Computed values

Q: What does r2SCAN meta-GGA give for a BrHOSr(0 1 0) slab (space group C2/m, No. 12) (8.5 Å thin film)?
A: The specific surface energy is 0.4 J m-2.

Task: estimate the MACE-MPA-0 (machine-learned potential) result for FeNiMn12Pd2 (space group Amm2).
Answer: E_f 0.0 eV atom⁻¹

Q: What does vdW-DF3-opt2 give for the (110) surface of Pt4AuCu (space group P4/mmm) (5.9 Å film)?
A: The calculated E_gap is 0.0 eV.

Q: What does HSE06 hybrid DFT give for oxygen at the fluorine position (site 3 of 3) in AgF₅Mg₂ (space group Cmcm, No. 63) (on 1 of 30 sublattice sites)?
A: The ΔE_sub is 3.6 eV.

Q: What does r2SCAN+SOC give for a chalcopyrite N₂SnZn(1 1 0) slab (8.4 Å thin film)?
A: The specific surface energy is 1.7 J m-2.

Task: estimate the r2SCAN meta-GGA result for Au₆Cu₂In (space group Immm, No. 71).
Answer: E_f -0.1 eV atom⁻¹

Q: What does r2SCANh give for In substituting for Al (next to 2 P and 2 Sb) in Ga6Al2P7Sb (space group P1) (1 in 4)?
A: The calculated largest energy gap near the Fermi level is 1.297 eV and the calculated gap between the highest occupied and lowest unoccupied levels is 1.297 eV.

Q: What does r2SCAN+rVV10 give for a ScSe₂(0 0 1) slab (space group C2/m, No. 12) (15.7 Å thin film)?
A: The ionization potential is 5.3 eV.